DFT results

hcp hafnium metal (P6₃/mmc, no. 194), single ruthenium impurity atom by r2SCAN (remark: it replaces Hf) => solution energy relative to the elemental solute 0.51 eV, solution energy at the solubility limit 2.24 eV, relaxation volume ΔV_rel -11.7 Å³ per solute atom
C14 TaCr₂, single bismuth impurity atom by r2SCAN (remark: it replaces Cr; with a chemical potential of 0.0 eV for the replaced atom) => solution energy relative to the elemental solute 2.18 eV
hP12-tungsten diboride, dilute O at the B position by r2SCAN (remark: with a chemical potential of -0.25 eV for the replaced atom) => solution energy relative to the elemental solute 0.60 eV
tetragonal tungsten silicide (I4/mmm, no. 139), single gallium impurity atom by r2SCAN (remark: it replaces Si; with a chemical potential of -0.46 eV for the replaced atom) => solution energy relative to the elemental solute 0.02 eV
AlB2-type manganese diboride (P6/mmm, no. 191), dilute Sc at the Mn position by r2SCAN (remark: with a chemical potential of -0.86 eV for the replaced atom) => solution energy relative to the elemental solute -1.96 eV
orthorhombic Mn₂CoGe (Imm2, no. 44), single antimony impurity atom by r2SCAN (remark: it replaces Ge; with a chemical potential of -0.23 eV for the replaced atom) => solution energy relative to the elemental solute 0.65 eV
L10 NiCu, single magnesium impurity atom by r2SCAN (remark: it replaces Ni; with a chemical potential of 0.0 eV for the replaced atom) => solution energy relative to the elemental solute -0.36 eV
cubic Sc₆In₂O (Fm3̄m, no. 225), single silicon impurity atom by r2SCAN (remark: it replaces In; with a chemical potential of -1.53 eV for the replaced atom) => solution energy relative to the elemental solute -1.46 eV
tetragonal V₅SiC₂ (I4/mcm, no. 140), single cobalt impurity atom by r2SCAN (remark: it replaces Si; with a chemical potential of -1.33 eV for the replaced atom) => solution energy relative to the elemental solute 0.89 eV
beta-WB (Cmcm), dilute Al solute by r2SCAN (remark: it replaces W; with a chemical potential of -0.35 eV for the replaced atom) => solution energy relative to the elemental solute 0.33 eV
orthorhombic Ru₇IrO₁₆ (Immm, no. 71), single silicon impurity atom by r2SCAN (remark: it replaces Ru; with a chemical potential of -1.38 eV for the replaced atom) => solution energy relative to the elemental solute -5.58 eV
columbium, single antimony impurity atom by r2SCAN (remark: it replaces Nb) => solution energy relative to the elemental solute -1.07 eV, solution energy at the solubility limit 0.38 eV, relaxation volume ΔV_rel 2.4 Å³ per solute atom, vacancy–solute binding energy at the most strongly binding neighbor site 0.57 eV
Ti₂AlC MAX phase, dilute N at the C position by r2SCAN (remark: with a chemical potential of -2.12 eV for the replaced atom) => solution energy relative to the elemental solute -4.30 eV
cubic SrPtGe (P2₁3, no. 198), single sulfur impurity atom by r2SCAN (remark: it replaces Ge; with a chemical potential of -1.19 eV for the replaced atom) => solution energy relative to the elemental solute -1.59 eV
tetragonal HoMn₄Al₈ (I4/mmm, no. 139), single silicon impurity atom by r2SCAN (remark: it replaces Al; with a chemical potential of -0.23 eV for the replaced atom) => solution energy relative to the elemental solute -0.17 eV
hexagonal Ta₃GaC₂ (P6₃/mmc, no. 194), single phosphorus impurity atom by r2SCAN (remark: it replaces Ga; with a chemical potential of -0.29 eV for the replaced atom) => solution energy relative to the elemental solute 0.29 eV
AlB2-type magnesium diboride, single aluminum impurity atom by r2SCAN (remark: it replaces Mg; with a chemical potential of -0.22 eV for the replaced atom) => solution energy relative to the elemental solute -0.08 eV
Sb8Te9 (R-3m), dilute Al solute by r2SCAN+rVV10 (remark: it replaces Sb; with a chemical potential of -0.02 eV for the replaced atom) => solution energy relative to the elemental solute -0.66 eV
tetragonal Zr₃Te (I4̄, no. 82), single antimony impurity atom by r2SCAN (remark: it replaces Te; with a chemical potential of -2.31 eV for the replaced atom) => solution energy relative to the elemental solute -2.33 eV
cubic Al₃TiN₄ (Pm3̄m, no. 221), dilute B at the N position by r2SCAN (remark: with a chemical potential of -2.84 eV for the replaced atom) => solution energy relative to the elemental solute 0.44 eV
L12 Mn₃Ge (Pm3̄m, no. 221), single lanthanum impurity atom by r2SCAN (remark: it replaces Mn; with a chemical potential of -0.05 eV for the replaced atom) => solution energy relative to the elemental solute 2.09 eV
NbMn₂ Laves phase, single gold impurity atom by r2SCAN (remark: it replaces Mn; with a chemical potential of -0.08 eV for the replaced atom) => solution energy relative to the elemental solute -0.05 eV
hexagonal ThPtGa (P6̄2m, no. 189), single antimony impurity atom by r2SCAN (remark: it replaces Ga; with a chemical potential of -0.79 eV for the replaced atom) => solution energy relative to the elemental solute -0.40 eV
δ-AuSn, single silver impurity atom by r2SCAN (remark: it replaces Sn; with a chemical potential of -0.26 eV for the replaced atom) => solution energy relative to the elemental solute 0.04 eV
body-centered cubic elemental tantalum, single magnesium impurity atom by r2SCAN (remark: it replaces Ta) => solution energy relative to the elemental solute 1.14 eV, solution energy at the solubility limit 1.14 eV, relaxation volume ΔV_rel 1.6 Å³ per solute atom, vacancy–solute binding energy at the most strongly binding neighbor site 0.25 eV
β-dimolybdenum nitride, single tellurium impurity atom by r2SCAN (remark: it replaces Mo; with a chemical potential of 0.0 eV for the replaced atom) => solution energy relative to the elemental solute 3.36 eV
triclinic Mn₄Al₁₁ (P1̄, no. 2), single tantalum impurity atom by r2SCAN (remark: it replaces Mn; with a chemical potential of -0.59 eV for the replaced atom) => solution energy relative to the elemental solute 0.06 eV
C49 titanium disilicide (Cmcm, no. 63), single yttrium impurity atom by r2SCAN (remark: it replaces Ti; with a chemical potential of -1.64 eV for the replaced atom) => solution energy relative to the elemental solute -0.37 eV
Mn3IrGe (P213), dilute W solute by r2SCAN (remark: it replaces Mn; with a chemical potential of -0.2 eV for the replaced atom) => solution energy relative to the elemental solute 0.99 eV
Y2Ir2O7 (Fd-3m), dilute Sn solute by r2SCAN (remark: it replaces Ir; with a chemical potential of -0.79 eV for the replaced atom) => solution energy relative to the elemental solute -3.45 eV
tetragonal SmIr₂Si₂ (I4/mmm, no. 139), single iron impurity atom by r2SCAN (remark: it replaces Ir; with a chemical potential of -1.72 eV for the replaced atom) => solution energy relative to the elemental solute -0.23 eV
hexagonal Zr₆RhTe₂ (P6̄2m, no. 189), single copper impurity atom by r2SCAN (remark: it replaces Rh; with a chemical potential of -2.0 eV for the replaced atom) => solution energy relative to the elemental solute -0.69 eV